First-principles data

Hf3ZrC4 in I4/mmm by HSE06 (remark: doubtful: it includes the strain energy of another functional's geometry) => formation energy -1.05 eV/atom
BaAg2As2 in P4/mmm by PBEsol (remark: without LO-TO splitting) => highest-frequency Γ mode without LO–TO splitting 166 1/cm
CoAl2 in Cmcm by HSE06 (remark: without LO-TO splitting) => highest-frequency Γ mode without LO–TO splitting 476 1/cm
WNbSi4 in P4/nmm by r2SCAN-L => average volume per atom 14.1 Å³ per atom
TiAl3-type Pd3In, at a pressure of 7.5 GPa by r2SCAN => density of states within about 0.2 eV of the Fermi energy 0.355 states/eV per atom, mean magnitude of the group velocity on the Fermi surface 7.380 10⁵ m/s
YZrGe in P4/nmm by PET-OMAD-S (machine-learned potential) (remark: without LO-TO splitting) => highest-frequency Γ mode without LO–TO splitting 225 1/cm
LaTiAs in P4/nmm by r2SCAN => density of states within about 0.2 eV of the Fermi energy 0.886 states/eV per atom, ħω_p (directional average) 2.739 eV, basal-plane Drude plasma energy ħω_p 3.017 eV, intraband plasma frequency ωp (E ∥ c) 2.074 eV, ⟨ρλ⟩ (orientational average) 22.23 10⁻¹⁶ Ω m², ab-plane ρ × λ 18.59 10⁻¹⁶ Ω m²
CsKS in P42/mmc by MACE-MPA-0 (machine-learned potential) => c11 18.80 GPa, c12 12.13 GPa, c13 5.37 GPa, c33 27.15 GPa, c44 -2.89 GPa
AgSO4 in P-1 by AM05 => density of states within about 0.4 eV of the Fermi energy 0.319 states/eV per atom
Fe5Pt in Cmmm by PBEsol+DMFT => largest lasting magnetic moment of any d shell in the paramagnetic regime 2.125 μB, maximum short-time (τ = 0) d-shell moment 2.542 μB
RbKNaAs in F-43m by MACE-MPA-0 (machine-learned potential) => formation energy -0.29 eV/atom
HfNb3PdIn in P1 by PET-MAD-S 1.6 (machine-learned potential) (remark: without LO-TO splitting) => highest-frequency Γ mode without LO–TO splitting 214 1/cm
BaAlSb2O8 in P-3m1 by LDA (remark: doubtful: the cell is unstable against strain in DFT) => c11 122.1 GPa, c12 95.23 GPa, c13 31.56 GPa, c33 104.5 GPa, c44 -30.78 GPa
CrPb3SeTe3 in R3m by SevenNet-l3i5 (machine-learned potential) => average volume per atom 30.8 Å³ per atom
Ca3Mg2Cu2As4 in P-3m1, cell parameters taken from Sr3Mg2Cu2As4 by r2SCAN (remark: without LO-TO splitting) => highest-frequency Γ mode without LO–TO splitting 278 1/cm
Rb2Zn2OSe2 in C2/m, +1% axial strain in the [100] direction by PBEsol => theoretical VBM–CBM gap 1.84 eV
Cu2CaGeTe4 in I-42m by r2SCAN => average volume per atom 30.4 Å³ per atom
LaAg3AuIn in R3m by r2SCAN+D3(BJ) => theoretical VBM–CBM gap 0.17 eV
NiNb2O6 in C2/m by PBEsol+SOC => net magnetization 0.22 μ_B/atom
InGaBP3 in P63mc by GAM (remark: without LO-TO splitting) => highest-frequency Γ mode without LO–TO splitting 722 1/cm
In4HfO8 in C2/m by optB86b-vdW (remark: doubtful: it includes the strain energy of another functional's geometry) => formation energy -2.12 eV/atom
Cs2SCl6 in Fm-3m by mBEEF => average volume per atom 32.1 Å³ per atom
CsFeF6 in R-3m by TM => net magnetization 0.38 μ_B/atom
Cs3RbSe2 in P-4m2 by PBEsol+D3(BJ) => CBM effective mass 0.32 m0